First-principles data

formula & system & functional & remark & net Ru deposition per ALD cycle at 200 °C [atoms/nm²] & net Ru deposition per ALD cycle at 300 °C [atoms/nm²] & net Ru deposition per ALD cycle at 400 °C [atoms/nm²] \\
\hline
thermal ALD of Ru on Ru(0001) using Ru(Me-amd)2(CO)₂ and Zn(C₂H₅)₂ & doses: 10 Pa for 2 s then 100 Pa for 10 s, with 5 s purges, Me-amd: N,N'-dimethylacetamidinate & a mean-field microkinetic model on r²SCAN+rVV10//rev-vdW-DF2 (worse than guessing on published processes) & this model missed its lab check; the model has no sink for the precursor's carbon, so any that stays limits growth; the cycles deposit an excess of the co-reactant's metal, with solid C favoured; the co-reactant alone keeps depositing its own metal; the outcome rests on a by-product's vapour pressure, which is very unsure & 0.00 & 0.00 & 0.00 \\